Within DFT (r2SCAN), orthorhombic ZrO2 in Pbcn, No. 60 is found to have a calculated density of 5.48 g cm⁻³, an E_compound − E_competing phases of 41 meV/atom and a cohesive energy of 7.49 eV atom⁻¹. In experiments on ZrO2 (phase not stated), the cohesive energy is 7.573 eV per atom (heats of formation). In experiments on ZrO2 (α, monoclinic, P21/c), the density is 5.68 g/cm³ (293 K).
tetragonal TiFeCo2 in P4/mmm, No. 123 was studied in DFT (r2SCAN), where its calculated density equals 7.47 g cm⁻³, its E_compound − E_competing phases equals 57 meV/atom, its cohesive energy equals 4.96 eV atom⁻¹ and its DOS at the Fermi level equals 0.58 per eV per atom.
Cu3In2AlTe6 in I-42d was studied in r²SCAN+rVV10, where its calculated density equals 5.81 g cm⁻³, its E_compound − E_competing phases equals 4 meV/atom and its cohesive energy equals 3.39 eV atom⁻¹.
Within r²SCAN+rVV10, tetragonal Ba4Zn6As6O in P-4m2, No. 115 is found to have a calculated density of 6.01 g cm⁻³ and a cohesive energy of 3.41 eV atom⁻¹.
Within DFT (r2SCAN), tetragonal Sc8RuPd5Cu2 in P4/nmm, No. 129 is found to have a calculated density of 6.63 g cm⁻³, an E_compound − E_competing phases of 22 meV/atom, a cohesive energy of 4.89 eV atom⁻¹ and a DOS at the Fermi level of 0.61 per eV per atom.
tetragonal Ti2Ir in I4/mmm, No. 139 was studied in DFT (r2SCAN), where its calculated density equals 10.46 g cm⁻³, its E_compound − E_competing phases equals -38 meV/atom, its cohesive energy equals 6.28 eV atom⁻¹ and its DOS at the Fermi level equals 0.38 per eV per atom.
hexagonal RbBa2PCl2 in P63/mmc, No. 194 was studied in r²SCAN+rVV10, where its calculated density equals 3.64 g cm⁻³, its E_compound − E_competing phases equals 13 meV/atom and its cohesive energy equals 3.99 eV atom⁻¹.
CaZnF4 in I41/a was studied in DFT (r2SCAN), where its calculated density equals 3.97 g cm⁻³, its E_compound − E_competing phases equals 13 meV/atom and its cohesive energy equals 4.58 eV atom⁻¹.
SrY2Sc7As2S8 in C2/m was studied in DFT (r2SCAN), where its calculated density equals 4.14 g cm⁻³, its E_compound − E_competing phases equals 54 meV/atom, its cohesive energy equals 5.43 eV atom⁻¹ and its DOS at the Fermi level equals 0.46 per eV per atom.
Within r²SCAN+rVV10, rhombohedral BaBi2S4 in R-3m, No. 166 is found to have a calculated density of 5.83 g cm⁻³, an E_compound − E_competing phases of 137 meV/atom and a cohesive energy of 3.73 eV atom⁻¹.
Within DFT (r2SCAN), TlBaI3 in Cmcm is found to have a calculated density of 5.03 g cm⁻³ and a cohesive energy of 3.10 eV atom⁻¹.
trigonal Au13Ga2 in P31m, No. 157 was studied in DFT (r2SCAN), where its calculated density equals 17.24 g cm⁻³, its cohesive energy equals 3.37 eV atom⁻¹ and its DOS at the Fermi level equals 0.29 per eV per atom.
Within DFT (r2SCAN), trigonal Zr5Pb2B8 in P3m1, No. 156 is found to have a calculated density of 7.99 g cm⁻³, an E_compound − E_competing phases of 169 meV/atom, a cohesive energy of 6.30 eV atom⁻¹ and a DOS at the Fermi level of 0.14 per eV per atom.
Within DFT (r2SCAN), orthorhombic Fe2GaB2 in Cmmm, No. 65 is found to have a calculated density of 7.38 g cm⁻³, an E_compound − E_competing phases of 77 meV/atom, a cohesive energy of 5.04 eV atom⁻¹ and a DOS at the Fermi level of 0.17 per eV per atom.
Within vdW-DF3-opt2, AlGeTe in R-3m is found to have a calculated density of 4.45 g cm⁻³ and an E_compound − E_competing phases of -29 meV/atom.
Within r²SCAN+U, LiMg12Ni4TcO18 in P4/nmm is found to have a calculated density of 4.56 g cm⁻³ and an E_compound − E_competing phases of 45 meV/atom.
Within r²SCAN+U, triclinic RbK6Mo3O13 in P-1, No. 2 is found to have a calculated density of 3.07 g cm⁻³ and an E_compound − E_competing phases of 45 meV/atom.
Within r²SCAN+rVV10, orthorhombic Pb2HfO6 in Pbcn, No. 60 is found to have a calculated density of 9.73 g cm⁻³, an E_compound − E_competing phases of 22 meV/atom and a cohesive energy of 5.28 eV atom⁻¹.
La2NdCuAl2O9 in C2/c was studied in DFT (r2SCAN), where its calculated density equals 6.87 g cm⁻³ and its E_compound − E_competing phases equals 14 meV/atom.
Within DFT (r2SCAN), monoclinic K3InS3 in C2/m, No. 12 is found to have a calculated density of 2.52 g cm⁻³, an E_compound − E_competing phases of -28 meV/atom and a cohesive energy of 3.25 eV atom⁻¹.
hexagonal BaGaC3 in P6/mmm, No. 191 was studied in r²SCAN+rVV10, where its calculated density equals 4.86 g cm⁻³, its E_compound − E_competing phases equals -24 meV/atom, its cohesive energy equals 5.99 eV atom⁻¹ and its DOS at the Fermi level equals 0.33 per eV per atom.
CsAsS3 in Immm was studied in r²SCAN+rVV10, where its calculated density equals 3.34 g cm⁻³, its E_compound − E_competing phases equals 44 meV/atom and its cohesive energy equals 3.23 eV atom⁻¹.
Mg3Se2S in P-3m1 was studied in r²SCAN+rVV10, where its calculated density equals 3.78 g cm⁻³, its E_compound − E_competing phases equals 12 meV/atom and its cohesive energy equals 3.85 eV atom⁻¹.
tetragonal PbMoSbO4 in P42/m, No. 84 was studied in r²SCAN+U+rVV10, where its calculated density equals 7.00 g cm⁻³ and its E_compound − E_competing phases equals -22 meV/atom.
tetragonal Nd11Se8S8 in P-4, No. 81 was studied in DFT (r2SCAN), where its calculated density equals 6.07 g cm⁻³, its E_compound − E_competing phases equals 30 meV/atom and its DOS at the Fermi level equals 0.30 per eV per atom.
orthorhombic Sc2SiO5 in Pnnm, No. 58 was studied in DFT (r2SCAN), where its calculated density equals 3.02 g cm⁻³, its E_compound − E_competing phases equals 47 meV/atom and its cohesive energy equals 6.89 eV atom⁻¹. Experiment gives Sc2SiO5 (C2/c) a density of 3.49 g/cm³.
tetragonal Ru2TaO6 in P42/mnm, No. 136 was studied in DFT (r2SCAN), where its calculated density equals 8.03 g cm⁻³, its E_compound − E_competing phases equals 43 meV/atom, its cohesive energy equals 6.03 eV atom⁻¹ and its DOS at the Fermi level equals 0.18 per eV per atom.
triclinic YbCu7Mn4AlGe3Se16 in P1, No. 1 was studied in hybrid DFT (HSE06), where its calculated density equals 5.17 g cm⁻³ and its E_compound − E_competing phases equals 36 meV/atom.
triclinic Ba3PtV4(PO4)8 in P1, No. 1 was studied in r²SCAN+U, where its calculated density equals 3.94 g cm⁻³ and its E_compound − E_competing phases equals 33 meV/atom.
trigonal Cs2Sc6Se9 in P-31m, No. 162 was studied in DFT (r2SCAN), where its calculated density equals 4.46 g cm⁻³, its E_compound − E_competing phases equals 4 meV/atom, its cohesive energy equals 4.74 eV atom⁻¹ and its DOS at the Fermi level equals 0.33 per eV per atom.
Within DFT (r2SCAN), orthorhombic Si in Pnna, No. 52 is found to have a calculated density of 2.26 g cm⁻³ and a cohesive energy of 4.57 eV atom⁻¹. In the lab, Si (Fd-3m) shows a cohesive energy of 439 kJ/mol (enthalpy of atomization). In the lab, Si (phase not stated) shows a density of 2.33 g/cm³ (77 K).
Within r²SCAN+rVV10, rhombohedral RaB2O4 in R3c, No. 161 is found to have a calculated density of 5.15 g cm⁻³, an E_compound − E_competing phases of 22 meV/atom and a cohesive energy of 6.55 eV atom⁻¹.